Ru4CoAl5 (110) (P4/mmm), 4.2 Å film; r²SCAN+rVV10; density of states within about 0.2 eV of the Fermi level: 0.702 states/eV per atom; spin polarisation near the Fermi level: -18.83 %; largest spin moment on one atom: 1.809 μB
Ta3Mo5 (I4/mmm), (100) surface, 11.2 Å film; mBEEF (remark: doubtful); density of states within about 0.2 eV of the Fermi level: 0.717 states/eV per atom
RhPt3 (111) (Pm-3m), 4.5 Å film; v2-sregTM (remark: doubtful); density of states within about 0.2 eV of the Fermi level: 2.112 states/eV per atom
TiTaWAl, slab cut parallel to the (110) plane, about 12 Å thick; DFT-HSE06; density of states within about 0.2 eV of the Fermi level: 0.485 states/eV per atom
V3C (010) (Cmcm), 12.6 Å film; DFT-r2SCAN; density of states within about 0.2 eV of the Fermi level: 0.730 states/eV per atom
TaWMo2 (Imm2), (010) surface, 6.7 Å film; r²SCAN+SOC; density of states within about 0.2 eV of the Fermi level: 0.928 states/eV per atom
Ta5Ru (Cmmm), (010) surface, 13.7 Å film; vdW-DF2; density of states within about 0.2 eV of the Fermi level: 0.904 states/eV per atom
antifluorite K2IrBr6; r²SCAN+SOC; density of states within about 0.2 eV of the Fermi level: 0.507 states/eV per atom